We ran hybrid DFT (HSE06) on PtNi5GeSi5 [Pm] and found that its D(E) averaged from about 0.4 eV below to about 0.4 eV above EF is 0.209 states/eV per atom. We ran hybrid DFT (HSE06) on substitutional cadmium on the gallium site (5-fold site) in Al4Ga3ZnBa2 [C222] (1 in 9) and found that its D(E) averaged from about 0.4 eV below to about 0.4 eV above EF is 0.271 states/eV per atom. When neutral antisite platinum on the copper sublattice in CuPt3Ca2 [R-3m] (24-atom cell) is calculated with DFT-PBEsol, the D(E) averaged from about 0.4 eV below to about 0.4 eV above EF is 0.542 states/eV per atom. When neutral antisite aluminum on the gallium sublattice in AlGaZnSc [Pmmm] (32-atom cell) is calculated with SG4, the D(E) averaged from about 0.4 eV below to about 0.4 eV above EF is 0.320 states/eV per atom. We ran hybrid DFT (HSE06) on ZnIrLa [P31m] and found that its D(E) averaged from about 0.4 eV below to about 0.4 eV above EF is 0.384 states/eV per atom. We ran OFR2 on neutral interstitial selenium in W2Ta2Se7Te [Pm] (24-atom cell) and found that its D(E) averaged from about 0.4 eV below to about 0.4 eV above EF is 0.353 states/eV per atom. We ran DFT-PBEsol on a neutral missing barium atom (site 1 of 2) in PdRhBa6 [C2/m] (32-atom cell) and found that its D(E) averaged from about 0.4 eV below to about 0.4 eV above EF is 0.791 states/eV per atom. When a neutral Co vacancy in TaIrCo4 [F-43m] (24-atom cell) is calculated with DFT (r2SCAN), the D(E) averaged from about 0.4 eV below to about 0.4 eV above EF is 0.938 states/eV per atom, the spin polarization P close to the Fermi level is -50.91 %, the total magnetic moment per cell is 26.77 μB and the largest atomic spin magnetic moment is 1.885 μB. When Ni3Pd4Co5 [Cm] is calculated with DFT (r2SCAN), the D(E) averaged from about 0.4 eV below to about 0.4 eV above EF is 0.967 states/eV per atom, the spin polarization P close to the Fermi level is -73.28 % and the largest atomic spin magnetic moment is 2.036 μB. We ran HSE12s on a neutral missing gold atom (site 2 of 7) in InAu14Pd [Amm2] (32-atom cell) and found that its D(E) averaged from about 0.4 eV below to about 0.4 eV above EF is 0.218 states/eV per atom. We ran DFT-PBEsol on RhBiS2 [R-3m] and found that its D(E) averaged from about 0.4 eV below to about 0.4 eV above EF is 0.255 states/eV per atom, its modulus of rigidity (Hill average) is 21.73 GPa, its E_VRH is 60.55 GPa, its elastic stiffness coefficient c11 is 143.3 GPa, its elastic stiffness coefficient c12 is 66.83 GPa and its elastic stiffness coefficient c13 is 58.17 GPa. When Sn15GaSi12Ge20 [P1] is calculated with DFT (LDA), the D(E) averaged from about 0.4 eV below to about 0.4 eV above EF is 0.110 states/eV per atom. We ran vdW-DF-cx on Ru2SnPbO6 [R3] and found that its D(E) averaged from about 0.4 eV below to about 0.4 eV above EF is 0.726 states/eV per atom and its largest atomic spin magnetic moment is 0.010 μB. When a neutral missing nickel atom in Ga2Cu2NiPdZr2 [P-4m2] (32-atom cell) is calculated with DFT (r2SCAN), the D(E) averaged from about 0.4 eV below to about 0.4 eV above EF is 0.426 states/eV per atom. When a neutral missing platinum atom in ZnNiPtHf [F-43m] (32-atom cell) is calculated with r2SCAN+SOC, the D(E) averaged from about 0.4 eV below to about 0.4 eV above EF is 0.558 states/eV per atom. When a neutral W vacancy (site 3 of 3) in W3MoO8 [Cm] (36-atom cell) is calculated with MS-PBEl, the D(E) averaged from about 0.4 eV below to about 0.4 eV above EF is 0.142 states/eV per atom.